MoO2F adsorbed on O-precovered Mo(110) with 10.7 O atoms per nm², surface cell area 1.12 nm²
functional: RPBE//rev-vdW-DF2
remark: the same calculation in rev-vdW-DF2 missed its lab check on clean surfaces; the layer rearranges into a higher form than its reference, and a lower one may exist; the layer has a lower arrangement that the search missed
surface binding energy of the adsorbate, E_b (negative if bound): -2.43 eV
change in adsorption energy relative to the clean surface (positive = weaker binding): 1.39 eV